r2SCAN run on zinc-blende boron nitride, carbon–vacancy complex (C_N–V_N), energetically preferred configuration in each charge state (remark: not checked against measurements) finished: relaxation volume in charge state +2 with the Fermi level at the valence band maximum = 6.1 Å3, Ω_rel for q = +2 with E_F at the conduction-band minimum = 7.2 Å3, biaxial strain coefficient of the defect formation energy ((001) plane, tensile positive), lowest value over all orientations, charge state +2, Fermi energy at the valence-band edge = -262 meV/%, upper bound over defect orientations of the formation energy change per unit tensile biaxial strain in the (001) plane, charge +2, Fermi level at VBM = -180 meV/%, strain derivative of the defect formation energy for uniaxial stress along [110] (tensile strain positive), charge state +2, E_F at the VBM, minimum over defect orientations = -141 meV/%, strain coefficient of the formation energy (tension positive) for uniaxial loading along [110] with free lateral relaxation, most positive over orientations, charge +2, Fermi level at E_V = -65 meV/%
r2SCAN run on beta-silicon nitride, silicon–hydrogen complex (Si_N–Hᵢ), energetically preferred configuration in each charge state (remark: the pair may not be bound; not checked against measurements) finished: relaxation volume in charge state +2 with the Fermi level at the valence band maximum = 18.3 Å3, Ω_rel for q = +2 with E_F at the conduction-band minimum = 22.9 Å3, dΔE_f/dε for (001) in-plane biaxial strain (positive in tension), q = +2, ε_F = 0 at the VBM = -744 meV/%, dE_f/dε (uniaxial stress ∥ [100], tensile ε > 0, q = +2, E_F = E_VBM) = -215 meV/%
RPBE run on C54-titanium disilicide, antisite silicon on the titanium sublattice (remark: not checked against measurements) finished: trace of the relaxation volume tensor = 1.2 Å3, dE_f/dε for biaxial strain in the (001) plane, tension positive = 44 meV/%, slope of defect formation energy vs. axial tensile strain, uniaxial stress in the [100] direction = 43 meV/%
DD-r2SCAN run on monoclinic hafnium oxide, substitutional boron impurity at the hafnium site, energetically preferred configuration in each charge state (remark: not checked against measurements) finished: relaxation volume in charge state -1 with the Fermi level at the valence band maximum = 3.8 Å3, Ω_rel for q = -1 with E_F at the conduction-band minimum = 2.5 Å3, dΔE_f/dε for (001) in-plane biaxial strain (positive in tension), q = -1, ε_F = 0 at the VBM = -7 meV/%, dE_f/dε (uniaxial stress ∥ [100], tensile ε > 0, q = -1, E_F = E_VBM) = -103 meV/%
DD-r2SCAN run on cubic calcium fluoride, oxygen–hydrogen complex (O_F–Hᵢ), energetically preferred configuration in each charge state (remark: the pair may not be bound; not checked against measurements) finished: relaxation volume in charge state +2 with the Fermi level at the valence band maximum = 16.0 Å3, Ω_rel for q = +2 with E_F at the conduction-band minimum = 38.8 Å3, biaxial strain coefficient of the defect formation energy ((001) plane, tensile positive), lowest value over all orientations, charge state +2, Fermi energy at the valence-band edge = -153 meV/%, upper bound over defect orientations of the formation energy change per unit tensile biaxial strain in the (001) plane, charge +2, Fermi level at VBM = -122 meV/%, strain derivative of the defect formation energy for uniaxial stress along [110] (tensile strain positive), charge state +2, E_F at the VBM, minimum over defect orientations = -57 meV/%, strain coefficient of the formation energy (tension positive) for uniaxial loading along [110] with free lateral relaxation, most positive over orientations, charge +2, Fermi level at E_V = -25 meV/%
HSE06 run on wurtzite aluminum nitride, substitutional iron impurity at the aluminum site, energetically preferred configuration in each charge state (remark: not checked against measurements) finished: relaxation volume of the defect with charge 0 = 2.7 Å3, rate of change of formation energy with (001) in-plane biaxial tensile strain at charge 0 = -56 meV/%, strain coefficient of the formation energy for uniaxial stress along [100], tension positive, charge state q = 0 = -20 meV/%
r2SCAN run on niobium disilicide (NbSi₂) in #180, P substituting for Nb in an off-center position finished: ΔV_rel, 243-site supercell = 2.2 Å3, minimum interatomic distance between the defect atom and Si = 2.30 Å, off-centre displacement of the P defect atom from its site = 0.84 Å, Bader charge on the P point-defect atom = -1.04 e
PBEsol run on fcc nickel, interstitial nitrogen atom, minimum-energy geometry along the jump path (remark: the same calculation in RPBE missed its lab check) finished: trace of the relaxation volume tensor = 7.5 Å3